{"compound": "orthorhombic ScPdIn2 (001)", "space_group": "Cmcm", "system": "14.5 Å thick", "method": "r2SCAN+D3(BJ)-ATM", "work function [eV]": 4.07}